{"formula": "ZB GaAs", "case": "Ga_As–Te_As, charge 0, spin 1/2, about Cs symmetry, nucleus: As with 4 Ga at 2.45 to 2.46 Å, 4.1 Å from the atom with the most spin, mean of 2 alike", "xc": "DD-PBE0 on HSE06 geometries", "quadrupole coupling constant e²qQ/h of ⁷⁵As [MHz]": 11.0, "atomic spin population (Voronoi partitioning) [electrons]": 0.037}